Computed values

crystal & symmetry & case & functional & remark & result \\
\hline
cobalt & P6$_3$/mmc, hexagonal & densely packed steps that alternate between A and B on the (0001) facet, stepped (01-16) face without reconstruction, monolayer steps, 6.4 Å terrace width, two alternating step edges averaged & RPBE on rescaled PBEsol geometries & the same calculation in r2SCAN+rVV10 missed its lab check & energy to form one repeat length of step edge 388 meV; E$_{step}$ per unit length 154.4 meV/Å \\
Co-doped tetragonal (P42/nmc) ZrO$_2$ with Co on 3.12% of cation sites and compensating vacancies on 1.56% of O sites & - & stress-free, Zr$_{31}$CoO$_{63}$ SQS supercell, one configuration & DFT-HSE06 & the same calculation in r2SCAN+rVV10 missed its lab check & mean static k value at fixed strain 52.4; lowest principal static dielectric constant at constant strain 19.2; middle principal static relative permittivity at fixed strain 66.5; largest principal static ε$_r$ at constant strain 71.5 \\
the gas-phase dissociative ionization e⁻ + MoO2F → MoO2⁺ + F + 2 e⁻ & - & - & CCSD(T)//ωB97X-D3(BJ) & not checked against measurements; some of this molecule's thresholds have a large triples correction & thermochemical reaction threshold ΔE(0 K) 14.37 eV \\
α-calcium fluoride & - & O interstitial defect (O$_{\mathrm{i}}$) & DFT-r2SCAN & the guest may have taken a host atom's site & O–F nearest-neighbour bond length for charge -1 2.14 angstrom; O–Ca nearest-neighbour bond length for charge -2 2.17 angstrom \\
aqueous-phase attack of the H$_2$PO$_4$⁻ ion that cleaves the Si–N bond of SiF$_3$-NHSiH$_3$ (a cluster representing silicon nitride) & - & 3 extra explicit H2O, [etchant] = 1 M, associative pathway & ωB97M-V/SMD//B3LYP-D4 & this method missed its lab check; the change with temperature is unreliable; ωB97M-V's Si-N barriers are far below those from measured etch rates & Gibbs free energy of activation ΔG‡ at 80 °C for the greatest climb from the reactants or any previously reached minimum 40.0 kJ/mol; log₁₀(k$_{TST}$/s⁻¹) per bond (80 °C, [etchant] = 1 M) 6.9; Gibbs free energy of activation ΔG‡ at 160 °C for the greatest climb from the reactants or any previously reached minimum 47.0 kJ/mol; log₁₀(k$_{TST}$/s⁻¹) per bond (160 °C, [etchant] = 1 M) 7.3 \\
the aqueous cleavage of the Ga-O bond of Ga(OH)2(H2O)-OSn(OH)3 (a cluster model of an oxide of In, Ga, Zn or Sn, such as IGZO or ITO) by water & - & 3 further explicit waters, in pure water, hydrolysis & LC-ωPBE-D3(BJ)/SMD//B3LYP-D4 & this method missed its lab check; the metal has fewer neighbors than in many solids, so may react far more easily than its film; the metal may hold too few waters; ωB97M-V's barriers on metals are below measured ones; forms with a further bridge, which can be much lower, were left out & Gibbs free energy of activation ΔG‡ at 25 °C for the greatest climb from the reactants or any previously reached minimum 27.6 kJ/mol; log10 of the reaction rate per bond in 1/s from the Eyring equation for pure water at 25 °C 8.0 \\
α-quartz SiO$_2$(0001) at a coverage of 9.7 F nm⁻² & - & etch step (*O)2SiF2 + COF2(g) → (*O)SiF3 + *OCOF (COF2 breaking the Si-O back bond), periodic slab with a lateral area of 1.44 nm² & rev-vdW-DF2//r2SCAN+rVV10 & r2SCAN+rVV10 missed its lab check on barriers & barrier height ΔE‡ above the adsorbed pre-reaction complex 2.24 eV; ΔE‡ measured from the separated reactants 2.04 eV; reverse barrier 1.35 eV; overall activation energy (maximum energy increase from any state to any subsequent state) 2.24 eV \\
reactant complex of the gas-phase protolysis Rh(cod)Cp + HCl → Rh(cod)Cl + CpH & - & singlet; cod: 1,5-cyclooctadiene & ωB97X-D3(BJ) & - & d(H–C) for the bond formed by the reaction 2.64 angstrom; H-C Mayer bond order (bond formed by the reaction) 0.00 \\
MoCl$_2$(ads) on Mo(110) & - & - & optB88-vdW//rev-vdW-DF2 & the same calculation in rev-vdW-DF2 missed its lab check & E$_{form}$ (ref. Mo(s), HCl(g), H$_2$(g)) -3.10 eV \\
amorphous In-Ga-Zn-O (In:Ga:Zn = 2:1:3) & - & In atom (bonded to 5 O and 1 H; to 6 O without the defect; 2.28 Å from the defect) at an O vacancy holding one H (charge +1; as H on metal; the missing O was bonded to 2 In, 1 Ga and 1 Zn; nearest metals In at 2.1 Å, In at 2.3 Å, Ga at 2.3 Å, Zn at 3.0 Å and Zn at 3.4 Å) & LAK on r2SCAN geometries & such values missed their lab check, which had only other elements; a learned potential made the glass; the sign means little, as η is near 1 & C_Q(¹¹⁵In) -263 MHz \\
bare Rh(111) surface & - & surface Rh atom (bonded to H and 9 Rh, and to C of the adsorbate; 0.1 Å above the adsorbate-free surface's top heavy atom) beside reacted AlMe2Cl (split into CH3AlCl (on Rh) and CH3 (on Rh)), adsorbed at a surface density of 1.01 × 10¹⁴ per cm² & r2SCAN+rVV10 & other products may be lower & Rh–H bond length 1.83 angstrom; lower end of the Rh–Rh bond-length range 2.63 angstrom; longest Rh-Rh bond distance 2.74 angstrom; Rh(surface)-C(adsorbate) bond distance 2.31 angstrom \\
amorphous InGaZnO4 of low density (5.53 g/cm³) & - & O atom (bonded to 1 In, 1 Ga and 1 Zn; to 2 In, 1 Ga and 1 Zn without the defect; 2.40 Å from the defect) at an O vacancy holding one H (charge -1; as H on metal; the missing O was bonded to 1 In and 2 Zn; nearest metals Zn at 1.2 Å, In at 1.9 Å, Zn at 2.1 Å, Ga at 3.1 Å and Zn at 3.7 Å) & LAK on r2SCAN geometries & such values missed their lab check; a learned potential made the glass; metals trap two of the electrons, and in HSE06 such forms are almost never as stable as charge +1; includes a lasting rearrangement of the glass & ¹⁷O quadrupole coupling constant (C_Q) 4.21 MHz \\
gaseous Co(CO)4 & - & name: tetracarbonylcobalt & PBE0-D3(BJ)//ωB97X-D3(BJ) & a ground state's spin is unsure & adiabatic ionisation energy 7.42 eV \\
the gas-phase reaction Ti(OtBu)4 + H2S → Ti(OtBu)3(SH) + tBuOH & - & - & ωB97M(2)//PBE0-D3(BJ) & not checked against measurements; the saddle lies below the separated products; the barrier from the reactants' complex may be much higher & enthalpy of activation, ΔH‡, at T = 298 K for a single step, with separated reactants as the zero of enthalpy 32.6 kJ/mol \\
clean Si(001)-2×1 with rebonded SB steps & - & reaction Si2H6(g) → Si2H5* + H* (dissociative adsorption) at the two atoms of the upper terrace's last dimer (bare Si and bare Si), 4.73 nm² cell & transition-state theory on RPBE//r2SCAN+rVV10 & r2SCAN+rVV10 missed its lab check on barriers; the steps were kept buckled, though a level form with spins is lower in some methods & common logarithm of the barrier-crossing frequency per free site, in s⁻¹, from the gas at 1 Torr and 400 °C -0.6; common logarithm of the barrier-crossing frequency per free site, in s⁻¹, from the gas at 1 Torr and 600 °C 0.0; common logarithm of the barrier-crossing frequency per free site, in s⁻¹, from the gas at 1 Torr and 800 °C 0.3; common logarithm of the barrier-crossing frequency per free site, in s⁻¹, from the gas at 1 Torr and 1000 °C 0.6 \\
interstitial H in non-crystalline Ga-Zn oxide of metal ratio Ga:Zn = 2:1 & - & N = 168 atoms, sample 8, E$_F$ − E$_{CBM}$ = 0, with respect to ½H$_2$ & DFT-HSE06 & a learned potential made the glass; the activation energy is too high, to judge by measurements & ΔE$_f$(min) + ΔE$_m$(long-range) for charge state +1 1.17 eV \\
amorphous SiO2 on amorphous InGaZnO4 (model 2) & - & added W atom (bonded to 6 O at 1.74 to 2.60 Å; 6.7 Å into the amorphous InGaZnO4 from the interface) at W on Ga's site with added H (charge +4; 5.9 Å into the amorphous InGaZnO4 from the interface) in a stack & DFT-HSE06 & one small model of the interface; includes a wider rearrangement of the stack & ground-state W partial charge from intrinsic atomic orbitals 2.00 e \\
amorphous In-Ga-Zn oxide (In:Ga:Zn = 1:4:1) & - & Ga atom (bonded to 4 O at 1.82 to 1.90 Å) (the highest in coupling of 3 such), defect-free, quenched sample 1 & DFT-r2SCAN & such values missed their lab check; a learned potential made the glass & ⁷¹Ga QCC (C_Q) 13.4 MHz; asymmetry η$_Q$ of the quadrupole coupling tensor 0.88 \\
Si-terminated TiSi(210) (lattice constants b < c < a) with adsorbed CH$_3$CH$_2$CH$_3$ & - & - & rev-vdW-DF2 & - & longest C-C bond length in the adsorbate 1.53 angstrom \\
Co–Ta pair (neutral atoms, isolated) & - & lowest-energy state found, zero impact parameter, as a function of c.m. collision energy & scalar-relativistic ωB97M-V & not checked against measurements & distance of closest approach at 300 eV 0.841 angstrom; distance of closest approach at 1000 eV 0.639 angstrom; distance of closest approach at 3000 eV 0.4648 angstrom \\
He–Ar pair (neutral atoms, isolated) & - & lowest-energy state found, zero impact parameter, as a function of c.m. collision energy & scalar-relativistic Hartree-Fock & the same calculation in r2SCAN missed its lab check on noble gases' repulsion below 80 eV & distance of closest approach at 1000 eV 0.1907 angstrom; distance of closest approach at 3000 eV 0.0963 angstrom \\
Ru(C$_2$H$_4$)Cl$_3$(ads) on Ru(0001) & - & - & r2SCAN+rVV10//rev-vdW-DF2 & the same calculation in rev-vdW-DF2 missed its lab check; some starts fell apart, so it may be short-lived & ΔE$_f$ [Ru(s), CH$_4$(g), HCl(g), H$_2$(g) reference] -2.43 eV \\
the reaction SiH3I* → SiH2I* + H* on Si/Ti-terminated Ti5Si3(0001) & - & - & rev-vdW-DF2 & this method missed its lab check; the program warned about an electronic state; the barrier may be too low, as DFT didn't follow the whole path; it probably has a faster way to split & transition-state energy referenced to the vapor-phase reactant -2.50 eV \\
amorphous phase of Si$_2$N$_2$O & - & reaction Si-O + H2 → Si-H + H-O of one molecule with one Si-O bond, for the bond with the lowest-energy transition state found & rev-vdW-DF2 on r2SCAN+rVV10 geometries & barely checked against measurements; a learned potential made the glass; probably about 0.2 eV too low, to judge by coupled cluster on molecules; the attacked bond doesn't fully break & barrier height from the molecule's lowest-energy configuration adjacent to the bond 1.69 eV \\
amorphous In-Ga-Zn-O (In:Ga:Zn = 1:3:2) & - & O atom (bonded to 1 In, 1 Ga and 2 Zn at 1.86 to 2.32 Å), melt-quench model no. 7, without defects & HSE06 on r2SCAN geometries & such values missed their lab check; a learned potential made the glass & ¹⁷O quadrupole coupling constant (C_Q) -2.27 MHz \\
clean TiN(100) surface & - & reaction [C4H10N]* + Ru(tmm)(CO)3 → [C4H10N]Ru(tmm)(CO)2* + CO (Ru(tmm)(CO)3 = tricarbonyl(trimethylenemethane)ruthenium) at a full inhibitor layer of butylamine (bound by BuNH2 → C4H10N* + ½ H2; 5.6 per nm²), lateral cell area: 1.78 nm² & rev-vdW-DF2//r2SCAN+rVV10 & not checked against measurements; from a constrained structure, not a true saddle & transition-state energy referenced to the reactants at infinite separation 3.80 eV \\
elementary step SiCl$_4$* → SiCl$_3$* + Cl* on NiSi(111) (Ni/Si termination, Si precoverage 2.6 nm⁻²) & - & simulation cell of 1.16 nm² in the surface plane & r2SCAN+rVV10//rev-vdW-DF2 & the same calculation in rev-vdW-DF2 missed its lab check on clean surfaces' barriers; it binds differently on the clean surface & transition-state energy relative to that on the clean surface, both referenced to the gas phase 0.16 eV \\
hydroxylated monoclinic HfO2(-111), with 2.3 terminal OH and 2.3 bridging OH per nm² & - & band of the O-H stretch of hydrogen-bonded OH bonded to two Hf (one mode per cell) at the reacting site before the step OH* + aniline → NHPh* + H2O, 1.3 nm² cell & r2SCAN+rVV10 & such values missed their lab check in r2SCAN+rVV10; rough for a hydrogen-bonded group & Morse-corrected vibrational frequency 2813 cm-1 \\
amorphous In-Ga-Zn-O (In:Ga:Zn = 5:1:3) & - & O atom (bonded to 2 In and 1 Zn; 3.38 Å from the defect) at interstitial H (charge -1; as a hydroxyl; nearest metals In at 2.5 Å, In at 2.6 Å, In at 2.6 Å, In at 2.7 Å and Zn at 3.4 Å) & DFT-r2SCAN & such values missed their lab check; a learned potential made the glass; it may ionize in a larger cell; metals trap two of the electrons, and in HSE06 such forms are almost never as stable as charge +1; includes a lasting rearrangement of the glass & ¹⁷O quadrupole coupling constant (C_Q) 6.02 MHz; asymmetry η$_Q$ of the quadrupole coupling tensor 0.44 \\
fourth transition state in the aqueous cleavage of the Si-Si bond of SiH2(SiH3)-SiH3 (a cluster model of silicon) by water (helped by ethylenediamine) & - & 3 further explicit waters, etchant at 1 mol/L, associative path; at this point: H transfer & ωB97M-V/SMD//B3LYP-D4 & - & IAO charge on the central Si atom 0.87 e; IAO charge on the leaving Si -0.02 e \\
H on O's site in a stack of amorphous SiO2 between Ru(0001) electrodes with 1.1 more O per nm² & - & 1.3 Å from the electrode's outer plane at interface 1, at a site bonded to 1 Ru + 1 Si, 10.5×10¹³ per cm² & DFT-HSE06 & one site in one model; the defect moves or rebonds away from this site; run without spin; not checked against measurements & E$_{form}$ (E$_F$ = electrode Fermi level, μ referenced to molecular H$_2$ and O$_2$) 2.73 eV \\
a Si dangling bond (backed by two Si and one O) near the interface of Al2O3/SiO2 on Si(001) & - & 0.5 Å into the Si from interface 4, the lower (001) face of Si against SiO2, Fermi level at the VBM of Si, against H2 molecules & DFT-r2SCAN & one site in one model; not checked against measurements & formation energy of the charge state +1 defect from the hydrogen-passivated site 1.07 eV; formation energy of the charge state 0 defect from the hydrogen-passivated site 1.21 eV; formation energy of the charge state -1 defect from the hydrogen-passivated site 2.25 eV \\